First-principles data

- F₄KMn [P2₁/c], element: K: r2SCAN+U mean binding energy of the K 5.86 eV per atom, mean voltage for removing all the K 5.86 V, swelling with the K, against the emptied crystal 47.2 %, energy above rivals with all the K removed 43 meV per atom, mean voltage of taking out all its K 5.86 V
- KCuAsO4 [I-4], element: K: r2SCAN meta-GGA mean binding energy of the K 4.46 eV per atom, mean voltage for removing all the K 4.46 V, swelling with the K, against the emptied crystal 37.5 %, energy above rivals with all the K removed 124 meV per atom, mean voltage of taking out all its K 4.46 V